We ran SCAN+rVV10 on CsK2RhO2 in No. 139 (+3% biaxial strain in the (001) plane) and found that its magnetization M is 0.33 μB per atom.
Experimentally, MgFe2O4 (spinel, Fd-3m) has a saturation moment per atom of 0.157 μB (extrapolated to 0 K). We ran vdW-DF-cx on inverse spinel MgFe2O4 in No. 74 and found that its magnetization M is 0.01 μB per atom.
When BaNi3O4 in No. 65 is calculated with HSE06 (remark: not the ground state), the magnetization M is 0.25 μB per atom.
We ran PBEsol on NpBr3 in P63/m (+2.4% biaxial strain in the (0001) plane, other dimensions held) and found that its magnetization M is 1.00 μB per atom.
We ran HSE06 on NaCl-type NpS (+0.8% biaxial strain in the (001) plane) (remark: doubtful: the cells may be in different spin or electronic states, so their differences needn't come from the stated change) and found that its magnetization M is 2.19 μB per atom.
We ran r2SCAN on Y3Co7Ni2 in R-3m and found that its magnetization M is 0.83 μB per atom.
We ran SCAN+rVV10 on FeGe2 in No. 140 and found that its magnetization M is 0.48 μB per atom.
When Be5Fe in No. 216 (-3% uniaxial strain along [001]) is calculated with PBEsol, the magnetization M is 0.22 μB per atom.
When CrAlF6 in No. 148 is calculated with PBEsol, the magnetization M is 0.38 μB per atom.
When Co2FePd in P4/nmm is calculated with LDA, the magnetization M is 1.57 μB per atom.
We ran LDA (VWN) on UGeSe in No. 139 (+1.5% uniaxial strain along [001]) and found that its magnetization M is 0.60 μB per atom.
We ran PBEsol+SOC on FeCo2Rh in No. 25 (remark: not the ground state) and found that its magnetization M is 1.48 μB per atom.